First-principles data

| Crystal | Space group | Case | Method | Remark | Result |
|---|---|---|---|---|---|
| ZnInGaO₄ (zinc indium gallium oxide) | No. 160 | point defect Mg_Zn, best-case growth conditions for incorporation, μ_Mg = -2.87 eV and μ_Zn = -0.21 eV with the elemental standard states as zero | r2SCAN with HSE06 band edges | not checked against measurements | defect formation energy ΔHD,q (q = 0, EF = EV) 0.05 eV; formation energy for EF in the middle of the band gap 0.05 eV |
| dissociative electron capture by gaseous AlHI₂ to give AlHI + I⁻ | - | - | CCSD(T)//ωB97X-D3(BJ) | not checked against measurements | thermochemical threshold at 0 K 0.51 eV |
| aqueous cleavage of the Si-Si bond of Si(SiH3)(PH2)(OH)-SiH3 (a cluster model of silicon with phosphorus) by F⁻ | - | explicit solvation by 3 further H2O, 1 mol dm⁻³ etchant, by an associative mechanism | ωB97M-V/SMD//B3LYP-D4 | this method missed its lab check | product-complex free energy at 25 °C, referenced to the free reactants -63.3 kJ/mol |
| ZnEt2 adsorbed on a free monolayer of WS2 | - | coverage 0.72 × 10¹⁴ cm⁻², molecular state | r2SCAN+rVV10 | - | net atoms-in-molecules (Bader) charge on the adsorbate 0.00 e; vacuum level shift upon adsorption -0.04 eV |
| gaseous AuBr3 | - | name: gold tribromide | ωB97M-V//ωB97X-D3(BJ) | spin-contaminated | energy change of the cation on relaxation from the neutral geometry (with rearrangement) -1.12 eV |
| otherwise clean GaAs(111)B-2×2 | - | reaction Cl* → Cl(g) (desorption of a radical) at a surface As adatom, a neighbouring As bears nothing, 1.66 nm² cell | HSE06-D3(BJ)//r2SCAN+rVV10 | not checked against measurements | desorption energy (E_des) 1.47 eV |
| Cd adatom on free-standing 1L 1H-WS₂ with one V_W point defect | - | - | HSE06+rVV10 on r2SCAN+rVV10 geometries | the same calculation in r2SCAN+rVV10 missed its lab check | E_sheet + E_free atom − E_sheet+atom at the most stable site 2.88 eV; most favorable site energy, adatom on the perfect sheet as reference -2.65 eV |
| gaseous SiMe2(NMe2) | - | name: (dimethylamido)dimethylsilicon | binary-encounter-Bethe (BEB) theory on Hartree-Fock orbitals with an ωB97M-V threshold | not checked against measurements | Maxwellian-averaged ionization rate coefficient at an electron temperature of 2 eV 1.1e-15 m³/s; Maxwellian-averaged ionization rate coefficient at an electron temperature of 3 eV 5.3e-15 m³/s; Maxwellian-averaged ionization rate coefficient at an electron temperature of 5 eV 2.6e-14 m³/s; Maxwellian-averaged ionization rate coefficient at an electron temperature of 10 eV 1.2e-13 m³/s |
| BeTe (beryllium telluride) | No. 216 | 1/6[112̄](111) slip, twinning GSFE path, glide set, starting from a crystal with an intrinsic stacking fault on the adjacent plane | r²SCAN | - | Burgers vector magnitude of the slip 2.310 Å |
| gas-phase VO₂⁺ production via e⁻ + VO₂(OH) → VO₂⁺ + OH + 2e⁻ | - | - | ωB97M-V//ωB97X-D3(BJ) | not checked against measurements | thermochemical threshold at 0 K 13.23 eV |
| amorphous In-Ga-Zn oxide (In:Ga:Zn = 5:1:6) | - | In atom (bonded to 6 O; 3.94 Å from the defect) at an O vacancy (charge 0; the missing O was bonded to 3 In and 1 Zn; nearest metals In at 1.5 Å, Zn at 1.8 Å, In at 2.3 Å, In at 2.9 Å and Zn at 3.3 Å) | r²SCAN | not checked against measurements; a learned potential made the glass; with the core hole its sign may differ | initial-state chemical shift of the In 1s binding energy from its mean in the defect-free film -0.19 eV; initial-state ΔBE(In 1s) vs. the same atom without the defect 0.06 eV |
| amorphous SiBCN with 8 at.% H (Si₂₈B₂₄N₅₄C₈H₁₀ model) | - | reaction B-N + NH3 → B-NH2 + H-N of one molecule with one B-N bond, for one 1.58 Å bond taken as typical, with N (coordinated to 3 B and 1 Si, at 103°, 106° and 136° to the bond) displaced from the attacked B (3-fold coordinated by N) | rev-vdW-DF2 on r2SCAN+rVV10 geometries | barely checked against measurements; the glass is a bond-switching model; this glass's gap and easiest reactions may be those of defects; probably about 0.2 eV too low, to judge by coupled cluster on molecules | barrier height ΔE‡ relative to the infinitely separated molecule and glass 2.04 eV |
| fluorite-type CoSi₂ | No. 225 | Si-vacancy-assisted migration of Si-site Ge, path: the lowest for long-range travel | RPBE | a rival form or path lies close; not checked against measurements | activation volume for migration (positive when the barrier increases with pressure) 2.3 Å³; minimum ∂Em/∂ε_biax over orientations, (001) plane, tensile strain positive -111 meV/%; maximum ∂Em/∂ε_biax over orientations, (001) plane, tensile strain positive 44 meV/%; (∂Em/∂ε)_min over orientations, uniaxial stress along [100], tension positive -44 meV/%; largest (most positive) strain coefficient of the migration energy among orientations, under uniaxial tension along [100] 51 meV/% |
| gaseous Ge(vinyl)4 | - | name: tetravinylgermane | binary-encounter-Bethe (BEB) theory on Hartree-Fock orbitals with an ωB97M-V threshold | not checked against measurements | electron-impact TICS at 70 eV 22.7 Å²; electron-impact TICS at 100 eV 21.8 Å²; electron-impact TICS at 200 eV 17.0 Å²; electron-impact TICS at 500 eV 9.80 Å²; electron-impact TICS at 1000 eV 5.90 Å² |
| ordered Hf₀.₅Zr₀.₅O₂ | No. 7 | F_O–Hᵢ center, 0 charge state, polar o-phase, Hf and Zr ordered on alternate (001) planes, O site with O–Zr = 2.04–2.16 Å (×2) and O–Hf = 2.13 Å (×1) | r²SCAN | such values missed their lab check | initial-state O 1s BE shift vs. pristine bulk (one atom, 3.3 Å from defect center) -0.06 eV; initial-state O 1s BE shift vs. pristine bulk (one atom, 3.4 Å from defect center) -0.03 eV; initial-state O 1s BE shift vs. pristine bulk (one atom, 4.2 Å from defect center) 0.22 eV; initial-state O 1s BE shift vs. pristine bulk (one atom, 4.4 Å from defect center) 0.16 eV |
| orthorhombic PdSi | - | monocrystalline with (101) top facet, current flow in the plane of that facet and normal to [010], zero surface specularity | r2SCAN + a Boltzmann size-effect model | not checked against measurements; its bulk resistivity comes from a calculation that missed its lab check | resistivity at 295 K for a film thickness of 5 nm 31.4 uOhm cm; resistivity at 295 K for a film thickness of 10 nm 23.3 uOhm cm; resistivity at 295 K for a film thickness of 20 nm 18.8 uOhm cm |
| N-vacancy defect near the interface of an amorphous Al₂O₃ film on amorphous Si₃N₄ | - | site in the amorphous Si₃N₄ film, 0.2 Å off interface 2, bonds to 2 aluminum and 2 silicon | HISS | one site in one model; a metastable level in HSE06; the defect moves or rebonds away from this site; includes a wider rearrangement of the stack; the same calculation in HSE06 missed its lab check | trap energy ET − EV for the +2/+1 transition, with respect to the a-Si₃N₄ valence band 1.53 eV |
| bare Co(0001) | - | Mo atom (in Cl3Mo; bonded to 3 Cl, and to 2 Co of the surface) of the adsorbed product of the step MoCl4* → MoCl3* + Cl* (earlier: MoCl5 dissociates at its bond to Cl), coverage 1.19 per nm² | r2SCAN ΔSCF on r2SCAN+rVV10 geometries | not checked against measurements; the product may have lower forms; about the mean of a spin-split line; less sure for a transition metal in a compound | Mo 3d5/2 core-level shift vs. Mo bonded to 6 C in gaseous molybdenum hexacarbonyl (adsorbate-free surface work function added) -1.53 eV; initial-state part of the Mo 3d5/2 shift (relative to Mo bonded to 6 C in gaseous hexacarbonylmolybdenum, after adding the adsorbate-free surface's work function) 1.67 eV; final-state (screening) part of the Mo 3d5/2 shift (relative to Mo bonded to 6 C in gaseous hexacarbonylmolybdenum, after adding the adsorbate-free surface's work function) -3.20 eV |
| Ni(Me-amd) adsorbed on Al/Ni-terminated NiAl(110) precovered with 5.3 Al(CH3) per nm² | - | 0.94 nm² cell, Me-amd: N,N'-dimethylacetamidinate | rev-vdW-DF2 | an adsorbed state may be short-lived | nearest surface Al distance from adsorbate Ni 2.31 Å; shortest bond from adsorbate Ni to surface Ni 2.63 Å; nearest surface Al distance from adsorbate N 2.04 Å; nearest surface Ni distance from adsorbate N 2.07 Å; intra-adsorbate Ni–N bond length 1.94 Å; maximum C-N bond length within the adsorbate 1.49 Å |
| H₂O₂-mediated In–O bond scission in the In₂O₃ model cluster In(OH)F(H₂O)-OIn(OH)₂(H₂O) in water without cleavage of the etchant's O–O bond | - | pathway with the entering group first bound to the metal, at 1 M etchant with 3 more explicit waters | LC-ωPBE-D3(BJ)/SMD//B3LYP-D4 | this method missed its lab check; the change with temperature is unreliable; the metal has fewer neighbors than in many solids, so may react far more easily than its film; the metal may hold too few waters; ωB97M-V's barriers on metals are below measured ones; forms with a further bridge, which can be much lower, were left out | log10 k (Eyring, per bond, k in s⁻¹, 80 °C, 1 M etchant) 5.1 |
| In-Zn-O in the amorphous phase (In:Zn at. ratio 1:3) | - | O atom (bonded to 1 In and 3 Zn; 3.49 Å from the defect) at interstitial H (charge -1; as a hydroxyl; nearest metals Zn at 2.3 Å, Zn at 2.4 Å, Zn at 2.5 Å, Zn at 2.7 Å and Zn at 2.9 Å) | r²SCAN | not checked against measurements; a learned potential made the glass; it may ionize in a larger cell; metals trap two of the electrons, and in HSE06 such forms are almost never as stable as charge +1; includes a lasting rearrangement of the glass; without the cell's charged background, about 0.2 eV higher per unit of positive charge; with the core hole its sign may differ | initial-state chemical shift of the O 1s binding energy from its mean in the defect-free film -0.46 eV; initial-state ΔBE(O 1s) vs. the same atom without the defect 0.10 eV |
| a single Rh adatom on bare GaN(10-10) | - | - | GGA-PBEsol | the same calculation in r2SCAN+rVV10 missed its lab check on metal adatoms | adatom binding energy relative to the free atom (negative = bound) -3.759 eV |
| electron-induced dipolar dissociation of gaseous TaO(NH₂)₃ into TaO(NH₂)₂⁺ and NH₂⁻ | - | - | ωB97M-V//ωB97X-D3(BJ) | not checked against measurements | thermochemical threshold at 0 K 10.92 eV |
| zinc-blende GaP | - | V_Ga–V_P center, charge +1, spin 1/2, about Cs symmetry, nucleus: P with 4 Ga at 2.36 to 2.38 Å, 3.86 Å from the atom with the most spin, mean of 2 alike | DD-PBE0 on HSE06 geometries | - | spin density integrated over the atom's Voronoi cell 0.044 electrons |